With PBEsol on HSE06 geometries, we obtain for the Ga(Al)–Cu(i) pair in corundum (Al2O3) (charge +3, spin 1, about C1 symmetry, nucleus: O with 4 Al at 1.91 to 2.12 Å and 1 Cu at 1.92 Å, 1.92 Å from the atom with the most spin, the lower in isotropic coupling's size of 2 such) an isotropic hyperfine interaction with the oxygen-17 nucleus of -15.0 MHz, an anisotropic ¹⁷O hyperfine coupling constant b (A∥ = a + 2b) of -14.3 MHz, an e²qQ/h for ¹⁷O of -3.31 MHz and a spin-up minus spin-down electron count in the atom's Voronoi cell of 0.161 electrons.
Calculations on the protolytic ligand substitution of HfF4(g) with CH3C(O)OH(g) that produces Hf(CH3C(O)O)F3(g) and releases HF(g) with transition-state theory with Eckart tunneling on CCSD(T)//ωB97X-D3(BJ) (remark: the same calculation in ωB97M-V missed its lab check on rates; overstated, as the saddle lies below the reactants; its basis overbinds saddles with such heavy atoms, so the barrier is probably too low) yield a log10 of the bimolecular rate constant in cm³/(molecule·s) at 100 °C (high-pressure limit) of -10.4, a log10 of the bimolecular rate constant in cm³/(molecule·s) at 200 °C (high-pressure limit) of -11.2, a log10 of the bimolecular rate constant in cm³/(molecule·s) at 300 °C (high-pressure limit) of -11.7 and a log10 of the bimolecular rate constant in cm³/(molecule·s) at 400 °C (high-pressure limit) of -12.1.
With HISS, we obtain for the Si(Hf)–V(O) pair in m-HfO2 (O sublattice position coordinated by 3 Hf atoms, mean separation 2.08 Å, total spin magnetization 1 μB (charge state +1), 0 μB (charge state 0), metastable state of the 0 defect) (remark: one charge is never the lowest (negative U); this method missed its lab check) a (0/+) defect level above the top of the valence band of 5.28 eV and a (0/+) defect level below the bottom of the conduction band of 1.30 eV.
Calculations on the third intermediate in the aqueous cleavage of the Si-Si bond of SiH(OH)2-SiH3 (a cluster model of silicon) by water (helped by NH3) (3 further explicit waters, etchant at 1 mol/L, associative path; at this point: with the bond broken and a new group on the center) with B3LYP-D4/C-PCM yield a Si-Si bond distance (bond to the leaving group) of 4.255 Å.
With optB88-vdW//rev-vdW-DF2, we obtain for the reaction MoH2Cp2* + H* → MoHCp2* + H2* on Mo/Si-terminated tetragonal MoSi2(110) (remark: the same calculation in rev-vdW-DF2 missed its lab check) a barrier height from the separately adsorbed reactants of 0.41 eV.
With r²SCAN, we obtain for Ge3N4 (P63/m) (β-Si3N4 type, [10-10] tension, other stress components relaxed) a Young's modulus E in the linear elastic regime of 205 GPa.
With HSE, we obtain for an O atom (bonded to 1 H at 0.99 Å and 2 Al at 1.77 to 1.99 Å; bonded to the added H; 4.1 Å into the amorphous Al2O3 from the interface) at an O vacancy with added H (charge +3; 3.4 Å into the amorphous Al2O3 from the interface) in a stack of Al2O3 on InGaZnO4 (both amorphous) (remark: one small model of the interface; includes a wider rearrangement of the stack; atoms move off their sites; the passivant doesn't stay bonded at the defect) an IAO atomic charge of oxygen in the electronic ground state of -0.80 e.
With r2SCAN+rVV10 on rescaled r2SCAN geometries, we obtain for H trapped at a vacancy of N in Ta5N6 (P63/mcm) (H next to 4 Ta) (remark: not checked against measurements; the real crystal is probably full of vacancies, unlike this ideal one) an interstitial H–vacancy binding energy without zero-point correction (positive = attractive) of 1.13 eV and a H–vacancy binding energy (relative to interstitial H, positive for attraction, with r2SCAN ZPE correction) of 1.28 eV.
Calculations on the In(Ga)–Mg(Ga) pair in beta-Ga2O3 (C2/m) (S = 1/2 center of charge 0 and roughly C1 symmetry, on one Ga site coordinated by 6 O at 2.00 Å on average and another by 6 O at 2.00 Å on average) with PBEsol on HSE06 geometries yield a summed spin population Σρ(Ga) of -0.01 electrons, a summed spin population Σρ(In) of 0.00 electrons, a summed spin population Σρ(Mg) of 0.00 electrons and a summed spin population Σρ(O) of 1.02 electrons.
Calculations on the Sigma 3 (112)[1-10] symmetric tilt GB in bcc tungsten (loaded normal to the GB at 0 K, lateral dimensions fixed, 20-site bicrystal, minimum width 2.7 Å, GB spacing 13 Å, 450 eV cutoff, strain relative to the clean bicrystal length, tension positive) with GGA-PBEsol yield a σ_n at ε = 18% of 46.2 GPa, a σ_n at ε = 21% of 48.4 GPa, a σ_n at ε = 22.5% of 49.3 GPa and a σ_n at ε = 23.25% of 49.6 GPa.
Calculations on Cu6 cluster adsorbed on Si(111) with 1 ML H (H to top Si atom ratio of 1:1) (minimum-energy configuration found, non-reacted with the surface) with GGA-PBEsol (remark: the same calculation in r2SCAN+rVV10 missed its lab check; an atom lies within the surface; includes the cost of raising sunken adatoms to the surface; includes a change of depth between the clusters; a larger cell may hold a lower, longer shape; rests on an intact structure that is metastable against reacting with the surface) yield a dissociation energy for loss of one atom as an isolated adatom of 1.01 eV.
With rev-vdW-DF2 on r2SCAN+rVV10 geometries, we obtain for single Nb atom on freestanding monolayer 1H-WS2 with an O_S substitutional defect in the upper face (remark: not checked against measurements; a trap on the path costs more to leave; from below, a trap on the path costs more to leave; assumes that the spin changes freely) a permeation barrier through the sheet from the upper side, relative to the adsorption site where the atom lands of 2.94 eV and a crossing barrier from the lower face to the upper face, with the landed adatom as initial state of 2.44 eV.
With rev-vdW-DF2, we obtain for the surface reaction SiH2Cl2* → SiHCl2* + H* over IrSi(011), Si-terminated, axes b < a < c, with a preadsorbed F density of 5.1 per nm² (1.57 nm² of surface per periodic cell) (remark: this method missed its lab check on clean surfaces' barriers; any barrier to entering the layer is left out) an apparent activation energy relative to the gas-phase reactant of -0.50 eV.
With TASK on r2SCAN geometries, we obtain for cerium-doped α-Ga2O3, R-3c, with Ce substituting for 1.56% of the Ga atoms (6.5×10²⁰ /cm³) (periodically doped with neutral impurities, r2SCAN cell parameters from before doping, excluding SOC) (remark: not checked against measurements; dopant states pin the Fermi level, so the carrier count is an estimate) a mean energy of the lowest majority-spin Ce f level in the conduction band (above the valence band edge) of 4.92 eV, a bottom of the lowest majority-spin Ce f level in the conduction band (above the valence band edge) of 4.91 eV, a top of the lowest majority-spin Ce f level in the conduction band (above the valence band edge) of 4.92 eV, a filling of the lowest majority-spin Ce f level in the conduction band of 92 % and a share on Ce of the lowest majority-spin Ce f level in the conduction band of 98 %.
Calculations on the Ag(As) defect in As2Se3 (C2/m) (4i lattice site bonded to 6 Se, mean bond length 2.68 Å, formation energies referenced to the elements in their standard phases) with r2SCAN+rVV10 with HSE06 band edges (remark: not checked against measurements) yield a formation energy for E_F in the middle of the band gap of 0.53 eV and a defect charge state q (E_F at midgap) of -2 e.
Calculations on vanadium substituting for titanium in anatase (TiO2) (spin-polarized, total moment 1 μB at charge state +2 and 0 μB at charge state +1) with HSE (remark: the same atoms are lower as another defect; the host also self-traps holes; from an extrapolated curve; such barriers missed their lab check, and real ones can be far lower) yield a classical hole capture barrier at charge +1 from the configuration coordinate diagram of 0.07 eV and a Marcus activation energy for hole capture by the defect in charge state +1 of 0.07 eV.
With HSE, we obtain for an O-vacancy center (2 adjacent O exchanged for 2 N) near the interface in model 2 of the all-amorphous SiO2-on-InGaZnO4 heterostructure (in the amorphous InGaZnO4, 1.3 Å away from interface 2) (remark: one site in one model; the defect moves or rebonds away from this site) a net spin magnetic moment in charge state +5 of 1 Bohr magnetons and a Hirshfeld spin population of the most spin-polarized atom, N, charge state +5 of 0.55 Bohr magnetons.
Calculations on an added Mg atom in a-Na2Si2O5 (q = +2 e, averaged over the simulation cells) with r2SCAN+rVV10 on r2SCAN geometries (remark: not checked against measurements; a learned potential made the glass; a lower path may be missing) yield a ΔE‡ for 10 Å migration from the lowest-energy site of 2.78 eV.
Calculations on a Cl atom (bonded to W, and to Rh of the surface; one of 2 alike) of intact adsorbed WCl6 on clean Rh(111) (surface concentration Γ = 1.01 nm⁻²) with r2SCAN+rVV10 (remark: at best metastable, as a reacted form is lower) yield a length of the Cl–W bond of 2.41 Å, a Cl–Rh bond length to the surface of 2.39 Å and a vertical offset Δz from the highest non-H atom of the pre-adsorption surface of 2.5 Å.
Calculations on one impact of a neutral 50 eV Ar atom on clean Mo(110) (θ_i = 55° from the normal, impact parameters b_1 = 1.26 Å and b_2 = 1.00 Å (both top-layer Mo), T_s = 0 K, at F_max on the projectile) with r²SCAN (remark: not checked against measurements; one trajectory, not a mean) yield a P.E. w.r.t. the resting slab and a non-interacting projectile of 18.90 eV.
Calculations on the aqueous equilibrium [Ru(C6H4O2)2(H2O)2]⁻ + C6H4O2²⁻ ⇌ [Ru(C6H4O2)3]³⁻ + 2 H2O (ligand, in any protonation state: catecholate) with PBE0-D3(BJ)/SMD//B3LYP-D4 with no outer waters (remark: the same calculation in ωB97M-V/SMD missed its lab check; the method's mean absolute error on like measurements is 10.0 log units) yield a log stability constant (log₁₀ K) at 25 °C of 19.3.
With rev-vdW-DF2//r2SCAN+rVV10, we obtain for MoF6 on the pristine bixbyite Y2O3 (111) surface (molecular adsorption, coverage 0.52 nm⁻²) (remark: not checked against measurements; at best metastable, as a reacted form is lower in r2SCAN+rVV10) an adsorption energy (negative if bound) of -2.84 eV.
Calculations on the B(C)–N(C) pair in 3C-SiC (F-43m) (3C polytype, charge +1, spin 1/2, about Cs symmetry, nucleus: Si with 3 C at 1.89 Å and 1 B at 1.94 Å, 1.94 Å from the atom with the most spin) with r2SCAN on HSE06 geometries (remark: the isotropic part lacks core polarization) yield a ²⁹Si isotropic hyperfine coupling constant of 19.9 MHz and a silicon-29 dipolar hyperfine coupling constant (A∥ − A_iso)/2 of 0.64 MHz.
With PBE0-D3(BJ)//ωB97X-D3(BJ), we obtain for the reactant complex of the gas-phase oxidative addition TaHCp2 + SiH4 → TaH2(SiH3)Cp2 (triplet state) (remark: not checked against measurements; strong spin-orbit coupling is left out) a ΔH_298 with respect to the isolated reactants of -10.8 kJ/mol.
With DD-PBE0 on HSE06 geometries, we obtain for the Re(Si) defect in β-Si3N4 (charge 0, spin 1/2, about Cs symmetry, nucleus: Si with 4 N at 1.69 to 1.74 Å, 3.03 Å from the atom with the most spin, mean of 2 alike) a spin-up minus spin-down electron count in the atom's Voronoi cell of 0.007 electrons.
Calculations on Si-O bond rupture in the Si(CH2OH)(OH)2-OSiH3 model cluster by OH⁻(aq), representing a low-k film or a silane monolayer (1 M etchant, 3 more waters treated explicitly, associative channel) with r2SCAN-D4/SMD//B3LYP-D4 (remark: this method missed its lab check; the change with temperature is unreliable) yield a log10(k_Eyring/s⁻¹) per bond at 80 °C with 1 mol/L etchant of 5.2.
Calculations on the Co(Zr) defect in ZrSi2 (Cmcm) with RPBE on r2SCAN geometries (remark: not checked against measurements) yield a solution energy of Co relative to bulk Co and bulk Zr of 2.76 eV.
With RPBE, we obtain for substitutional O (O_Ni) in the off-centre configuration in Ni2Si (Pnma) (4c nickel site, first neighbor a silicon atom 2.29 Å away) (remark: not checked against measurements) a relative formation energy of O (most stable site = 0) under extreme Ni-rich conditions, at which a native defect forms at no energy cost of 0.40 eV.
Calculations on CuAlP2Se6 monolayer, CuInP2S6 structure type (second-lowest form kept from a search in a 1×2 cell, on the polar form's lattice, space group P21) with r2SCAN+rVV10 (remark: not checked against measurements; only roughly relaxed, and may have returned to the polar or another known form) yield a relative energy (polar phase taken as zero) of 3 meV per 10-atom cell, an absolute potential difference between the vacua on its two sides of 0.00 V and an out-of-plane distance Δz between the two surface atomic planes of 3.78 Å.
Calculations on the reaction Li* + en(g) → Li(en)* (en = ethylenediamine) at a top Li atom (originally bonded to 5 F) on LiF(100) (1.18 nm² cell) with ωB97M-V//r2SCAN+rVV10 (remark: not checked against measurements) yield a ligand uptake energy (negative = exothermic) of -0.72 eV.
Calculations on the metathesis reaction SiBr(CH3)3 + Al(CH3)3 → Si(CH3)4 + Al(CH3)2Br in the gas phase with PBE0-D3(BJ)//ωB97X-D3(BJ) (remark: not checked against measurements) yield a 298 K activation enthalpy for the singlet channel measured from the separated-reactant asymptote of 83.4 kJ/mol.
With RPBE//r2SCAN+rVV10, we obtain for the reaction HF(g) → HF(surface, split or whole) on OH/H-terminated GaN(10-10) (OH on every top Ga, H on every top N) with 6.1 HF nm⁻² adsorbed (simulation cell with a 0.99 nm² cross-section parallel to the surface) (remark: not checked against measurements; a rebuilt layer, which a real surface needn't reach) a mean differential reaction energy over the range from zero to this coverage of -0.74 eV and an avg. reaction energy, initial coverage 4.1 nm⁻², final coverage as stated of -0.59 eV.